Computed values

DFT-PBE run on Y2GeSiO7 in Cm, +1.5% biaxial strain in the (010) plane, other dimensions held finished: ΔE vs. the undeformed cell = 5.416 meV/atom, average in-plane stress (σxx + σyy)/2 (tensile > 0) = 4.389 GPa
CHGNet 0.3.0 (machine-learned potential) run on GeSi5 in Imm2, +3% uniaxial strain along [001], other dimensions held finished: ΔE vs. the undeformed cell = 4.719 meV/atom, tension-positive uniaxial stress = 2.163 GPa
GFN1-xTB (tight binding) run on ZB InP, +3.6% shear strain between [110] and [001] finished: ΔE vs. the undeformed cell = 3.605 meV/atom, shear stress τ = 1.210 GPa
PBE+D3(BJ) run on W2Mo2S5Se3 in P3m1, +3% biaxial strain in the (0001) plane, other dimensions held finished: ΔE vs. the undeformed cell = 25.39 meV/atom, average in-plane stress (σxx + σyy)/2 (tensile > 0) = 7.128 GPa
DFT-PBEsol run on Na2ZnBr4 in Pnma, No. 62, -0.75% biaxial strain in the (001) plane finished: ΔE vs. the undeformed cell = 0.319 meV/atom, average in-plane stress (σxx + σyy)/2 (tensile > 0) = -0.164 GPa
EAM (force field) run on Pt2NiAg2Cu7 in Pmmm, -1.2% biaxial strain in the (001) plane finished: ΔE vs. the undeformed cell = 1.231 meV/atom, average in-plane stress (σxx + σyy)/2 (tensile > 0) = -1.366 GPa
PET-OMAD-S (machine-learned potential) run on ordered Cd0.5Hg0.5Te in P3m1, No. 156, -1% uniaxial strain along [11-20] finished: ΔE vs. the undeformed cell = 0.363 meV/atom, tension-positive uniaxial stress = -0.341 GPa
PET-OMAD-S (machine-learned potential) run on ordered Ba0.5Ca0.5Si2 in P2/m, No. 10, +1% uniaxial strain along [010] finished: ΔE vs. the undeformed cell = 0.433 meV/atom, tension-positive uniaxial stress = 0.585 GPa
DFT-PBEsol run on α-CsSnI3 in Pm-3m, No. 221, +2% uniaxial strain along [001], other dimensions held (remark: doubtful) finished: ΔE vs. the undeformed cell = 2.322 meV/atom
SevenNet-l3i5+D3(BJ) (machine-learned potential) run on Li2TaNbO6 in R-3, +1.5% shear strain between [11-20] and [1-100] finished: ΔE vs. the undeformed cell = 0.692 meV/atom, shear stress τ = 1.370 GPa
CHGNet 0.3.0 (machine-learned potential) run on rutile HfO2 in P4_2/mnm, No. 136, -3% uniaxial strain along [100], other dimensions held finished: ΔE vs. the undeformed cell = 9.316 meV/atom, tension-positive uniaxial stress = -7.989 GPa
PBE+D3(BJ) run on Sb2Se2Te in R-3m, No. 166, +2% biaxial strain in the (0001) plane finished: ΔE vs. the undeformed cell = 5.390 meV/atom, average in-plane stress (σxx + σyy)/2 (tensile > 0) = 1.532 GPa
PET-OMAD-S (machine-learned potential) run on Si4Ge3C in P-43m, No. 215, -1.5% uniaxial strain along [111], other dimensions held finished: ΔE vs. the undeformed cell = 1.961 meV/atom, tension-positive uniaxial stress = -2.544 GPa
DFT-PBE run on NaLaZr2O6 in Imm2, No. 44, +1.8% shear strain between [010] and [001] finished: ΔE vs. the undeformed cell = 0.918 meV/atom, shear stress τ = 1.177 GPa
DFT-PBEsol run on Sr2TiSnO6 in I4/m, -1.5% biaxial strain in the (100) plane finished: ΔE vs. the undeformed cell = 6.407 meV/atom, average in-plane stress (σxx + σyy)/2 (tensile > 0) = -5.339 GPa
CHGNet 0.3.0 (machine-learned potential) run on LiV2O4 spinel, -4.5% uniaxial strain along [001] finished: ΔE vs. the undeformed cell = 0.703 meV/atom, tension-positive uniaxial stress = -1.022 GPa